DFT results

clean RuAl(110) slab, O atom (bonded to Al and 2 Ru of the surface) of adsorbed atomic O, coverage = 1.00/nm2
functional: RPBE ΔSCF on r2SCAN+rVV10 geometries
remark: its lab check passed, but had no case like this
binding energy of the O 1s photoemission line (zero at the Fermi level, calibrated using one measured line): 529.90 eV

MoO₂F₂ on the (111) surface of molybdenum
functional: optB88-vdW//rev-vdW-DF2
remark: the same calculation in rev-vdW-DF2 missed its lab check
adsorption energy (negative values indicate binding): -5.46 eV
energy of formation from Mo(s), HF(g), H₂O(g) and H₂(g): -6.24 eV

bare Cu(111) versus amorphous HfO2 with 6.7 OH per nm², initial uptake of HfCl4 after the inhibitor diethyl sulfide (100 Pa; a layer with a one-molecule gap in each cell wherever it stays), precursor at 10 Pa
functional: transition-state theory on optB88-vdW//r2SCAN+rVV10 (no better than guessing on published processes)
remark: r2SCAN+rVV10 missed its lab check on sticking probabilities; first steps on ideal surfaces, not a film's selectivity; one patch of a glass that a learned potential made; the limits are for a further step that takes 1 s or no time; this approach missed its lab check on selectivity; uptake on Cu(111) is rough; uptake on HfO2 may be too high
lower limit of log10 of the uptake-rate ratio Cu(111)/HfO₂ at 150 °C: -8.1
lower limit of log10 of the uptake-rate ratio Cu(111)/HfO₂ at 250 °C: -9.6
lower limit of log10 of the uptake-rate ratio Cu(111)/HfO₂ at 350 °C: -10.6
upper bound for the uptake rate on Cu(111) relative to that on HfO₂, as log10, at 150 °C: 0.0
upper bound for the uptake rate on Cu(111) relative to that on HfO₂, as log10, at 250 °C: 0.0
upper bound for the uptake rate on Cu(111) relative to that on HfO₂, as log10, at 350 °C: 0.0

P substituting for Al at the Σ3 (112)[1-10] symmetric tilt grain boundary in L12 Al3Sc, substituting on the most compressed Al site, one solute atom per 1.64 nm²
functional: r2SCAN
remark: not checked against measurements
segregation energy relative to a substitutional site in bulk Al₃Sc (negative = favorable segregation): -0.47 eV

gaseous Ru(CO)2(PMe3), name: dicarbonyl(trimethylphosphine)ruthenium
functional: ωB97X-D3(BJ)
center-to-ligand d_min(Ru–C): 1.781 angstrom
center-to-ligand d_max(Ru–C): 1.899 angstrom
Ru-P internuclear distance: 2.356 angstrom
C–Ru–C interatomic angle: 89 deg
min ∠C-Ru-P: 87 deg
largest ∠C–Ru–P: 176 deg

Ta(HF)(NH)F4 adsorbed on N-terminated ε-TaN(10-11)
functional: rev-vdW-DF2
remark: a bond is so stretched that an adsorbate may be little more than its pieces; some starts fell apart, so it may be short-lived
Ta–N bond distance in the adsorbate: 2.03 angstrom
N–H bond distance in the adsorbate: 1.03 angstrom

antipolar orthorhombic Pbca ZrO₂ with a silicon cation fraction of 6.25%, -2% biaxial strain relative to the polar phase's (001) plane, lowest-energy orientation for this phase, one Zr₃₀Si₂O₆₄ SQS cell
functional: LDA
remark: not checked against measurements
relative energy (polar Pca2_1 film = 0): -1.3 meV per formula unit

wurtzite AlN (No. 186), Zn_{Al}-Hᵢ, charge 0, atom: N with 1 H at 1.02 Å and 3 Al at 1.89 Å, 1.0 Å from the defect
functional: r2SCAN
ground-state Bader charge of N: -1.98 e
Bader charge difference Δq of N (defective minus pristine crystal): 0.43 e

Si₀.₅Ge₀.₅(100)-(2×1) with one H per dimer atom, etch step (*Ge)(*GeH)(*Si)SiH + H(g) → (*Ge)(*Si)SiH2 + *GeH• (H• breaking the Si-Ge dimer bond, from the Si side), Si site, starting bonds (Å): H 1.49, Si 2.36, Ge 2.40, Ge 2.45, cell 1.22 nm²
functional: r2SCAN+rVV10
remark: one random arrangement of the alloy
ZPVE correction to ΔE_rxn (product relative to separated reactants): 0.18 eV

amorphous InGaZnO4 of low density (5.24 g/cm³), Zn atom (bonded to 3 O; to 4 O without the defect; 2.56 Å from the defect) at an O vacancy (charge 0; the missing O was bonded to 2 Ga and 1 Zn; nearest metals Ga at 1.6 Å, Ga at 1.7 Å, Zn at 2.6 Å, Ga at 3.3 Å and Zn at 3.5 Å)
functional: LAK on r2SCAN geometries
remark: such values missed their lab check; a learned potential made the glass
⁶⁷Zn NQCC (C_Q): 45.2 MHz

one Ti adatom on freestanding perfect h-BN monolayer with the in-plane lattice expanded by 2% biaxially
functional: r2SCAN+rVV10
remark: this method missed its lab check
binding strength at the deepest site, measured from the isolated atom (positive if bound): 0.94 eV
ETS − E_free atom for penetration through the sheet: 3.97 eV
energy at the most stable site relative to bulk Ti: 3.94 eV
energy of the penetration transition state referenced to bulk Ti: 8.84 eV

non-crystalline Al₃O₃N, reaction Al-O + H2O → Al-OH + H-O of one molecule with one Al-O bond, one representative 1.79 Å bond, attacked Al coordinated by 2 O and 2 N, leaving O by 3 Al at 89° and 131° to that bond
functional: PBE0-D3(BJ) on r2SCAN+rVV10 geometries
remark: a learned potential made the glass
computed gamma-point energy gap of the simulation cell before exposure to the molecule: 5.47 eV
computed HOMO–LUMO gap of the reactant-complex cell at Γ: 5.38 eV

HfZrO4 (Pc), interstitial O next to interstitial O, polar orthorhombic phase, Hf and Zr in alternate (001) planes, charge +1, spin 1/2, about C1 symmetry
functional: r2SCAN on HSE06 geometries
remark: this charge is never the stable one
N↑ − N↓ summed over all Hf atoms: -0.01 electrons
N↑ − N↓ summed over all O atoms: 1.02 electrons
N↑ − N↓ summed over all Zr atoms: -0.01 electrons

charge-compensated Gd/Si co-doped polar orthorhombic ZrO₂ (Pca2_1) with Gd on 12.5% and Si on 6.25% of cation sites and vacancies on 3.12% of O sites, σ = 0, Zr₂₆Gd₄Si₂O₆₂ SQS (one configuration), monodomain, direction 1 = longest axis, direction 3 = +P defined from the fluorite structure
functional: r2SCAN+rVV10
remark: not checked against measurements; the polar phase is strongly distorted; functionals disagree widely
piezoelectric constant e33: -0.50 C/m²

amorphous In-Ga-Zn-O (In:Ga:Zn = 2:1:1), O atom (bonded to 2 In and 1 Zn; 3.99 Å from the defect) at interstitial H (charge -1; as H on metal; nearest metals Zn at 1.7 Å, In at 2.0 Å, Ga at 2.7 Å, In at 3.2 Å and In at 3.3 Å)
functional: HSE06 on r2SCAN geometries
remark: such values missed their lab check; a learned potential made the glass; usually not the lowest form at this charge; the sign means little, as η is near 1
¹⁷O quadrupole coupling constant (C_Q): 5.22 MHz

Si-N hydrolysis in SiF₃-N(SiH₃)₂ (SiN cluster model, aqueous, F⁻-assisted), plus 3 explicit H2O, etchant conc. 1 M, proceeding associatively on a path other than the lowest found
functional: LC-ωPBE-D3(BJ)/SMD//B3LYP-D4
remark: this method missed its lab check; ωB97M-V's Si-N barriers are far below those from measured etch rates
ΔG‡ at 25 °C (maximum rise in G from the reactants or any prior minimum): 74.7 kJ/mol

diamond cubic Si (No. 227), Ga_{Si}-Ga_{Si}, charge -1, spin 1/2, about D3d symmetry, nucleus: Si with 4 Si at 2.35 to 2.36 Å, 7.61 Å from the atom with the most spin, mean of 6 alike
functional: PBEsol on HSE06 geometries
remark: the isotropic part lacks core polarization
isotropic hyperfine interaction with the ²⁹Si nucleus: -2.56 MHz
anisotropic HF interaction constant b for ²⁹Si (defined by A∥ = a + 2b): -1.15 MHz

amorphous In-Ga-Zn-O (In:Ga:Zn = 2:1:2), O atom (bonded to 3 In; 3.69 Å from the defect) at interstitial H (charge -1; as a hydroxyl; nearest metals Zn at 2.5 Å, In at 2.6 Å, Ga at 2.6 Å, Zn at 2.6 Å and Zn at 2.7 Å)
functional: r2SCAN
remark: not checked against measurements; a learned potential made the glass; it may ionize in a larger cell; metals trap two of the electrons, and in HSE06 such forms are almost never as stable as charge +1; without the cell's charged background, about 0.2 eV higher per unit of positive charge; with the core hole its sign may differ
initial-state ΔBE(O 1s) vs. the O mean in the defect-free film: -0.25 eV
defect-induced initial-state shift in the O 1s binding energy of the same atom: -0.18 eV

alpha-quartz SiO₂, Sc_{Si} defect, charge 0, spin 1/2, about C1 symmetry, nucleus: Si with 4 O at 1.60 to 1.63 Å, 4.17 Å from the atom with the most spin
functional: DD-PBE0 on HSE06 geometries
remark: HSE06, which gave the structure, may spread the hole too far; the isotropic part lacks core polarization
isotropic hyperfine interaction with the ²⁹Si nucleus: 0.80 MHz
anisotropic HF interaction constant b for ²⁹Si (defined by A∥ = a + 2b): -0.17 MHz

TiO₂:In,Sb (rutile, 1 In_Ti + 1 Sb_Ti in 8 f.u.), lowest-energy configuration in the search, zero-stress geometry, symmetry Cm
functional: HSE06 on r2SCAN+rVV10 geometries
remark: not checked against measurements
computed energy band gap: 3.5 eV

gaseous TiS, name: titanium monosulfide
functional: CCSD(T)//ωB97X-D3(BJ)
remark: not checked against measurements
IP_ad: 6.99 eV
adiabatic electron affinity EA_ad: 1.50 eV
vertical detachment energy of the anion: 1.53 eV

13-cation-layer rutile (P42/mnm) GeO₂(001) slab in vacuum, bare surfaces
functional: r2SCAN on r2SCAN+rVV10 geometries
remark: not checked against measurements
specific surface energy (mean of both faces): 2.3 J/m2
excess energy over the rutile-type (P42/mnm) bulk crystal: 430.2 meV per cation
vacuum-level difference ΔE_vac between the two sides (absolute value): 0.00 eV

OsGe₂ (No. 12), crystal structure from r²SCAN, cell edges b, c, a in order of increasing length
functional: r2SCAN with spin–orbit coupling
remark: its Fermi surface is small, so slight doping could change this greatly; it has a gap, or nearly one, in some functional, so may be no metal
resistivity × mean free path (constant MFP, based on direction-averaged conductivity): 256 ×10⁻¹⁶ Ω m²

HfO2/SiO2 on Si(001) (model 2), O atom (bonded to 1 Si at 1.62 Å and 3 Hf at 2.19 to 2.79 Å; 1.9 Å into the amorphous HfO2 from the SiO2/HfO2 interface nearest the channel's upper face) in a stack
functional: PBEsol ΔSCF on HSE06 geometries
remark: atoms' shifts narrowly missed their lab check; one small model of the interface; a final state kept from drawing electrons into an empty level; includes this model's interface dipole
ΔBE(O 1s) vs. the interior mean of the a-SiO₂ on the channel's top surface: -0.74 eV
initial-state contribution to the O 1s core-level shift relative to the mean line position inside the amorphous SiO₂ on the upper face of the channel: 0.09 eV
core-hole relaxation part of the O 1s chemical shift with respect to the interior average of the amorphous SiO₂ on the channel's upper surface: -0.83 eV

a single Pt adatom on two layers of pseudomorphic Pt on Ru(0001)
functional: transition-state theory on r2SCAN+rVV10
remark: not checked against measurements; the added element's arrangement is assumed
rate constant k_hop(25 °C) per path, easiest direction: 5.3e+07 s⁻¹
rate constant k_hop(100 °C) per path, easiest direction: 4.3e+08 s⁻¹
rate constant k_hop(250 °C) per path, easiest direction: 4.8e+09 s⁻¹
rate constant k_hop(400 °C) per path, easiest direction: 1.8e+10 s⁻¹

gas-phase dissociative ionization e⁻ + Hf(vinyl)Cl3 → Hf(vinyl)Cl2⁺ + Cl + 2 e⁻
functional: PBE0-D3(BJ)//ωB97X-D3(BJ)
remark: not checked against measurements
reaction threshold energy from thermochemistry at 0 K: 12.12 eV

polar orthorhombic (Pca21) HfO₂ with Sr on 3.12% of the cation sites and compensating vacancies on 1.56% of the O sites, (001) film, -2% biaxial strain, Hf₃₁SrO₆₃ SQS cell, homogeneous polarization switching via the tetragonal phase
functional: PBEsol
remark: the same calculation in r2SCAN+rVV10 missed its lab check; the tetragonal structure is distorted; real films switch at far lower fields
intrinsic switching field from the maximum slope of the energy path, forward: 19.3 MV/cm
homogeneous-switching coercive field from the path's steepest slope, backward: 10.0 MV/cm

the gas-phase ion-pair formation e⁻ + Ir(OMe)2 → Ir(OMe)⁻ + OCH3⁺ (rearranged) + e⁻
functional: r2SCAN-D4//ωB97X-D3(BJ)
remark: not checked against measurements; a ground state's spin is unsure
reaction threshold energy from thermochemistry at 0 K: 9.77 eV

atomic helium (one atom) on a free-standing pristine two-layer sheet of hexagonal SiO₂
functional: transition-state theory on r2SCAN+rVV10
remark: not checked against measurements; rough, by a factor of ten or more; no tunnelling
log10(rate/s⁻¹) for single-pore barrier crossing from the gas (p = 1 bar, T = 25 °C): 5.8
log10 of the pre-exponential factor in s⁻¹ for permeation per pore from the gas at 1 bar and 25 °C: 7.0
log10(rate/s⁻¹) for single-pore barrier crossing from the gas (p = 1 bar, T = 400 °C): 6.7
log10 of the pre-exponential factor in s⁻¹ for permeation per pore from the gas at 1 bar and 400 °C: 7.2

gas-phase reaction PH2(tBu) → PH3 + Me2C=CH2
functional: transition-state theory on ωB97M-V//PBE0-D3(BJ)
remark: not checked against measurements
log10 of the first-order rate coefficient at the high-pressure limit, in s⁻¹, at 200 °C: -18.2
log10 of the first-order rate coefficient at the high-pressure limit, in s⁻¹, at 300 °C: -12.6
log10 of the first-order rate coefficient at the high-pressure limit, in s⁻¹, at 400 °C: -8.6

Si-terminated C54-TiSi₂(111) with one Ti atom 4.7 Å below the surface replaced by As, indexed with a < b < c
functional: BEEF-vdW on rescaled rev-vdW-DF2 geometries
remark: the same calculation in rev-vdW-DF2 missed its lab check on pure metals; the clean surface is partly reconstructed
E_subst for As replacing Ti, with μ(As) = E(AsH₃, gas) − (3/2)E(H₂, gas) and μ(Ti) = E(solid Ti) per atom: 3.70 eV

Rh (No. 225), uniaxial strain ⊥ (111), zero transverse strain
functional: r2SCAN
remark: run without spin, though a magnetic state lies lower at the highest stress
ρv² of the slowest elastic wave at 9% elongation: 62.7 GPa